{"formula": "ordered Y₃Sc₀.₅Ga₀.₅N₄", "sg": "P2/m", "xc": "PET-MAD-S 1.6 (machine-learned potential)", "remark": "without LO-TO splitting", "highest optical phonon frequency at Γ [cm⁻¹]": 595}
{"formula": "B32 GaLi", "xc": "DFT (r2SCAN)", "remark": "without LO-TO splitting", "highest optical phonon frequency at Γ [cm⁻¹]": 360}